Calculations on the (11-20) surface of CoNi2Cu [R-3m] (7.4 Å film) with PET-OMat-S (machine-learned potential) yield a surface energy of 2.27 J/m2.
Calculations on a (11-20) slab of YPd2Si [P6_3/mmc] (10.6 Å film) with BLYP (remark: doubtful: it includes the strain energy of another functional's geometry) yield a surface energy of 0.99 J/m2.
Calculations on a (110) slab of Ta5Fe [P4/mmm] (4.5 Å film) with HISS (remark: doubtful: it includes the strain energy of another functional's geometry) yield a surface energy of 2.80 J/m2.
With hybrid DFT (HSE06), we obtain for a (001) slab of RbAu2AsS4 [I222] (8.6 Å film) a surface energy of 0.09 J/m2.
Calculations on the (001) surface of GaAlCl4 [P21/c] (9.4 Å film) with SevenNet-l3i5 (machine-learned potential) yield a surface energy of 0.01 J/m2.
With HISS, we obtain for the (10-10) surface of WTiC2 [P31m] (5.9 Å film) (remark: doubtful: it includes the strain energy of another functional's geometry) a surface energy of 2.43 J/m2.
With MACE-MPA-0 (machine-learned potential), we obtain for the (001) surface of AgPbAsS3 [P21/c] (3.6 Å film) a surface energy of 0.16 J/m2.
With DFT-PBEsol, we obtain for a (010) slab of Bi2InO4F [C2/m] (6.8 Å film) a surface energy of 0.80 J/m2.
With mBEEF, we obtain for a (110) slab of HfZr2Cu [P4/mmm] (4.4 Å film) (remark: doubtful: it includes the strain energy of another functional's geometry) a surface energy of 1.52 J/m2.
Calculations on a (100) slab of Na5BrI4 [I4/mmm] (9.0 Å film) with DFT (r2SCAN) yield a surface energy of 0.23 J/m2.
Calculations on a (100) slab of In2TeMoO8 [Cmmm] (10.1 Å film) with DFT-PBEsol yield a surface energy of 1.44 J/m2.
Calculations on a (001) slab of SrSeO3 [P2_1/m] (12.5 Å film) with PBEsol+D3(BJ) (remark: doubtful: it includes the strain energy of another functional's geometry) yield a surface energy of 0.53 J/m2.
Calculations on a (110) slab of BaGeP2 [I-42d] (10.2 Å film) with hybrid DFT (HSE06) yield a surface energy of 0.46 J/m2.
With hybrid DFT (HSE06), we obtain for a (101) slab of Sc4RuZn [P4/mmm] (12.4 Å film) (remark: doubtful: it includes the strain energy of another functional's geometry) a surface energy of 1.61 J/m2.
With DFT-PBEsol, we obtain for the (001) surface of YPdGa [Pnma] (7.5 Å film) a surface energy of 1.62 J/m2.
Calculations on a (100) slab of CrB-type LaGa (4.5 Å film) with hybrid DFT (HSE06) (remark: doubtful: it includes the strain energy of another functional's geometry) yield a surface energy of 1.01 J/m2.
Calculations on a (001) slab of LaRhSn2 [Cmcm] (9.2 Å film) with HSE12 (remark: doubtful: it includes the strain energy of another functional's geometry) yield a surface energy of 1.08 J/m2.
Calculations on the (001) surface of Ba2GeO4 [I4/mmm] (12.9 Å film) with rigid-ion Morse (force field) yield a surface energy of 0.64 J/m2.
Calculations on a (110) slab of Sc5Co4Cu [P4/mmm] (8.7 Å film) with HISS (remark: doubtful: it includes the strain energy of another functional's geometry) yield a surface energy of 2.01 J/m2.
With DFT-PBEsol, we obtain for a (11-20) slab of SrCuBi [P-6m2] (13.6 Å film) a surface energy of 0.78 J/m2.
Calculations on a (010) slab of Cd3Zn2Te5 [Cm] (8.9 Å film) with BEEF-vdW (remark: doubtful: it includes the strain energy of another functional's geometry) yield a surface energy of 0.24 J/m2.
With DFT (r2SCAN), we obtain for a (100) slab of CaAg2GeS4 [I222] (16.9 Å film) a surface energy of 0.31 J/m2.
With PET-OMat-S (machine-learned potential), we obtain for a (010) slab of TaSiC2 [Cm] (4.9 Å film) a surface energy of 1.76 J/m2.
With hybrid DFT (HSE06), we obtain for the (100) surface of BeGeN2 [Pna21] (7.7 Å film) a surface energy of 2.13 J/m2.